MoP$_{2}$ (Cmc2$_{1}$, orthorhombic), (100)-plane biaxial strain: -2%
functional: PET-MAD-S 1.6 (machine-learned potential)
mean atomic volume: 14.4 Å³/atom

CaZrIr2 (P4/mmm), -3% biaxial strain in the (001) plane
functional: DFT-PBEsol
remark: doubtful
Fermi velocity averaged over the Fermi surface: 7.049 10⁵ m/s